Computed values

HSE06 run on monoclinic ZrO2, Cu_Zr center (remark: less sure for a partly filled d or f shell; a charge may not be stable; the carriers may be the host's own; the host's gap may be too narrow; this method missed its lab check) finished: E(3+/2+) - E_VBM = 0.65 eV, E_CBM - E(3+/2+) = 4.62 eV
r²SCAN run on diamond-cubic Ge (space group Fd-3m), Mn_i center, net spin 5 μB at charge +2 and 4 μB at charge +1 (remark: this method missed its lab check) finished: E(2+/+) - E_VBM = 0.18 eV, E_CBM - E(2+/+) = 0.27 eV
r²SCAN run on substitutional nitrogen impurity (N_O) in amorphous In-Ga-Zn-O of composition In:Ga:Zn = 2:3:1, at an O site originally bonded to Ga at 1.98 Å, In at 2.14 Å, In at 2.20 Å, In at 2.28 Å (remark: a learned potential made the glass; not checked against measurements, and a related check on crystals missed; one site in one model) finished: E(+/-) - E_VBM = 0.69 eV
HISS run on β-Si3N4 (space group P63/m), Ge on N's site, on the N site with 3 Si neighbours at a mean 1.73 Å, net spin 1 μB at charge 0 and 0 μB at charge -1, in a metastable form at charge -1 (remark: one charge is never the lowest (negative U); this method missed its lab check) finished: E(0/-) - E_VBM = 4.80 eV, E_CBM - E(0/-) = 1.82 eV
r²SCAN+rVV10 with spin–orbit coupling run on monolayer puckered SnSe (free-standing) containing Cl_Se (remark: depends on the cell's size; the same atoms are lower as another defect; one charge is never the lowest in HSE06 (negative U); such values missed their lab check) finished: E(0/-) - E_VBM = 0.94 eV, E_CBM - E(0/-) = 0.36 eV, (0/-1) transition level referenced to vacuum = -3.71 eV
HSE06 run on Pt atom adsorbed on the surface of a freestanding 1T-HfS2 monolayer (remark: such values missed their lab check) finished: E(2+/+) - E_VBM = -0.04 eV, E_CBM - E(2+/+) = 2.23 eV, (+2/+1) transition level referenced to vacuum = -7.10 eV, E(+/0) - E_VBM = 0.31 eV, E_CBM - E(+/0) = 1.87 eV, (+1/0) transition level referenced to vacuum = -6.75 eV
HSE06 run on rhombohedral YOF (space group R-3m), interstitial Zn (remark: a lower state may be missing; the host's gap may be too narrow; this method missed its lab check) finished: E(2+/0) - E_VBM = 4.61 eV, E_CBM - E(2+/0) = 2.02 eV
r²SCAN+rVV10 run on Sn-substitutional C in freestanding ML 1T-SnS2 (remark: such values missed their lab check) finished: E(0/-) - E_VBM = 2.16 eV, E_CBM - E(0/-) = -0.21 eV, (0/-1) transition level referenced to vacuum = -4.95 eV, E(-/2-) - E_VBM = 2.57 eV, E_CBM - E(-/2-) = -0.62 eV, (-1/-2) transition level referenced to vacuum = -4.54 eV
r²SCAN with HSE06 band edges run on C (space group Fd-3m), Zr_C center (remark: less sure for a partly filled d or f shell; the host's gap may be too narrow) finished: E(+/0) - E_VBM = 0.69 eV, E_CBM - E(+/0) = 4.61 eV
rev-vdW-DF2 run on Pt interstitial inside the layer of free-standing monolayer 2H-MoS2 (remark: the same atoms are lower as another defect; such values missed their lab check) finished: E(0/-) - E_VBM = 1.77 eV, E_CBM - E(0/-) = -0.05 eV, (0/-1) transition level referenced to vacuum = -4.39 eV
r²SCAN+rVV10 with spin–orbit coupling run on Y on W's site beside a vacancy of S in free-standing monolayer 2H-WS2 (remark: such values missed their lab check) finished: E(-/2-) - E_VBM = 1.71 eV, E_CBM - E(-/2-) = 0.00 eV, (-1/-2) transition level referenced to vacuum = -4.01 eV
HSE06 run on substitutional nitrogen impurity (N_O) in amorphous In-Ga-Zn-O of composition In:Ga:Zn = 2:1:2, at an O site originally bonded to Zn at 2.03 Å, Zn at 2.08 Å, In at 2.11 Å, In at 2.25 Å (remark: a learned potential made the glass; not checked against measurements, and a related check on crystals missed; one site in one model) finished: E(+/-) - E_VBM = 1.68 eV
HSE06 run on alpha-Al2O3 (space group R-3c), interstitial Ni (remark: a lower state may be missing; less sure for a partly filled d or f shell; the host's gap may be too narrow; this method missed its lab check) finished: E(3+/2+) - E_VBM = 0.47 eV, E_CBM - E(3+/2+) = 7.64 eV, E(2+/+) - E_VBM = 4.51 eV, E_CBM - E(2+/+) = 3.60 eV, E(+/0) - E_VBM = 6.19 eV, E_CBM - E(+/0) = 1.92 eV
HSE06 run on monoclinic HfO2 (space group P21/c), Zr on Hf's site next to interstitial H, net spin 1 μB at charge 0 and 0 μB at charge -1, in a metastable form at charge 0 (remark: one charge is never the lowest (negative U)) finished: E(0/-) - E_VBM = 2.61 eV, E_CBM - E(0/-) = 3.11 eV
HSE06 run on A-type La2O3, Al_La center, net spin 0 μB at charge 0 and 1 μB at charge -1 (remark: depends on the cell's size) finished: E(0/-) - E_VBM = 4.81 eV, E_CBM - E(0/-) = 0.43 eV
r²SCAN with HSE06 band edges run on Dy2O3 (space group Ia-3), B_O center (remark: the host's gap may be too narrow; 4f levels left out) finished: E(0/-) - E_VBM = 4.41 eV, E_CBM - E(0/-) = 1.04 eV
HSE06 run on HfSiO4 (space group I41/amd), B_Si center (remark: a charge may not be stable; the host's gap may be too narrow; not checked against measurements) finished: E(0/-) - E_VBM = 1.17 eV, E_CBM - E(0/-) = 6.05 eV
G₀W₀@r²SCAN + r²SCAN+rVV10 relaxation energies run on sphalerite ZnTe, Y_Zn center (remark: the carriers may be the host's own; spin-orbit coupling matters here, and is left out; less sure for a partly filled d or f shell; not converged with the cell's size; not checked against measurements) finished: E(+/-) - E_VBM = 2.33 eV
dielectric-dependent range-separated hybrid r²SCAN run on single Ti atom adsorbed on free-standing pentagonal PdS2 monolayer (remark: an unsure charge correction; such values missed their lab check) finished: E(-/2-) - E_VBM = 2.94 eV, E_CBM - E(-/2-) = -0.18 eV, (-1/-2) transition level referenced to vacuum = -3.59 eV
HSE06 run on zinc-blende Si0.5Ge0.5 (space group F-43m), C_i center, an ordered alloy, net spin 1 μB at charge +1 and 0 μB at charge 0 finished: E(+/0) - E_VBM = 0.26 eV, E_CBM - E(+/0) = 0.83 eV
r²SCAN+rVV10 run on free-standing GaSe monolayer with Sb at the Ga site (remark: such values missed their lab check) finished: E(2+/+) - E_VBM = -0.01 eV, E_CBM - E(2+/+) = 2.60 eV, (+2/+1) transition level referenced to vacuum = -6.09 eV, E(+/0) - E_VBM = 0.64 eV, E_CBM - E(+/0) = 1.95 eV, (+1/0) transition level referenced to vacuum = -5.44 eV
r²SCAN with HSE06 band edges run on β-SiC, I_C center (remark: an unsure finite-size correction) finished: E(3+/2+) - E_VBM = 1.42 eV, E_CBM - E(3+/2+) = 0.81 eV, E(2+/+) - E_VBM = 1.77 eV, E_CBM - E(2+/+) = 0.45 eV
r²SCAN with HSE06 band edges run on wurtzite GaN (space group P63mc), interstitial Si (remark: a lower state may be missing; the host's gap may be too narrow) finished: E(2+/0) - E_VBM = 2.85 eV, E_CBM - E(2+/0) = 0.36 eV
r²SCAN+rVV10 run on (Cl_Se–V_Se) pair, both in one Se plane, in free-standing trigonal-prismatic (2H) monolayer WSe2 (remark: such values missed their lab check) finished: E(+/0) - E_VBM = 0.63 eV, E_CBM - E(+/0) = 1.07 eV, (+1/0) transition level referenced to vacuum = -4.72 eV, E(0/-) - E_VBM = 1.55 eV, E_CBM - E(0/-) = 0.15 eV, (0/-1) transition level referenced to vacuum = -3.79 eV
HSE06 run on InSb-I, As_In center (remark: an unsure finite-size correction; a charge may not be stable; a lower state may be missing; spin-orbit coupling matters here, and is left out; this method missed its lab check) finished: E(2+/+) - E_VBM = 0.03 eV, E_CBM - E(2+/+) = 0.33 eV
r²SCAN with HSE06 band edges run on zinc-blende AlAs (space group F-43m), interstitial O (remark: a lower state may be missing) finished: E(0/2-) - E_VBM = 1.05 eV, E_CBM - E(0/2-) = 1.03 eV
rev-vdW-DF2 run on free-standing SnO monolayer with O at the Sn site (remark: the same atoms are lower as another defect; such values missed their lab check) finished: E(-/2-) - E_VBM = 1.67 eV, E_CBM - E(-/2-) = 1.38 eV, (-1/-2) transition level referenced to vacuum = -3.92 eV
DD-r²SCAN run on α-quartz SiO2, H_i-O_i complex, net spin 1 μB at charge 0 and 0 μB at charge -1, in a metastable form at charge -1 finished: E(0/-) - E_VBM = 4.82 eV, E_CBM - E(0/-) = 5.76 eV
HSE06 run on ZB GaAs, O_i center (remark: a lower state may be missing; spin-orbit coupling matters here, and is left out; a charge may not be stable; this method missed its lab check) finished: E(0/2-) - E_VBM = 1.24 eV, E_CBM - E(0/2-) = 0.12 eV
r²SCAN+rVV10 with HSE06 band edges run on α-GeTe (space group R3m), Ru on Ge's site (remark: spin-orbit coupling matters here, and is left out; less sure for a partly filled d or f shell; a charge may not be stable; this method missed its lab check) finished: E(3-/4-) - E_VBM = 0.59 eV, E_CBM - E(3-/4-) = 0.13 eV
r²SCAN run on wurtzite AlN (space group P63mc), Sb on N's site, in its lowest form at each charge (remark: not checked against measurements) finished: E(2+/+) - E_VBM = 0.93 eV, ∂(ε(+2/+1) − E_VBM)/∂P = 6 meV/GPa, shift per unit pressure of the (+2/+1) trap depth measured from the conduction band edge, EC − ET = 36 meV/GPa
r²SCAN run on substitutional nitrogen impurity (N_O) in amorphous In-Ga-Zn-O of composition In:Ga:Zn = 3:1:2, at an O site originally bonded to Ga at 1.88 Å, Zn at 1.98 Å, In at 2.11 Å, In at 2.27 Å (remark: a learned potential made the glass; not checked against measurements, and a related check on crystals missed; one site in one model; may include the glass's own relaxation) finished: E(+/-) - E_VBM = 0.30 eV